gadolinium bismuth oxide (GdBiO$_{3}$) [#8] by r2SCAN and HSE06 => highest electromechanical coupling k² in the thickness-shear mode 21.5 %, maximum e$_{31}$,f of a clamped film 1.04 C m⁻², maximum energy harvesting figure of merit 6.5 GPa
lutetium yttrium oxide (Lu$_{11}$Y$_{5}$O$_{24}$) [#5] by r²SCAN => highest electromechanical coupling k² in the thickness-shear mode 0.0 %, maximum e$_{31}$,f of a clamped film 0.02 C m⁻², maximum energy harvesting figure of merit 0 GPa